Computed values

Q: What does r²SCAN give for CsRbPbBrI$_3$ (space group Imm2)?
A: The conduction-band effective mass is 0.22 m_0.

Task: estimate the PET-OMat-S+D3(BJ) (machine-learned potential) result for CuAl$_3$P$_2$Se$_2$ (space group P$\bar{4}$m2).
Answer: K$_0$ 80 GPa

Task: estimate the LDA result for Y$_2$Co$_2$Te (yttrium cobalt telluride) (space group P$\bar{6}$m2).
Answer: formation energy from the elements -0.75 eV atom⁻¹

Q: What does GGA-PBEsol give for the Mo-Co compound Mo$_2$Co (space group I4/mcm)?
A: The DOS near E$_F$ (about ±0.2 eV) is 1.032 states/eV per atom, the Hill-averaged shear modulus G$_H$ is 120.1 GPa, the E$_{VRH}$ is 316.0 GPa, the elastic tensor component C$_{11}$ is 429.6 GPa, the elastic tensor component C$_{12}$ is 228.1 GPa and the elastic tensor component C$_{13}$ is 195.0 GPa.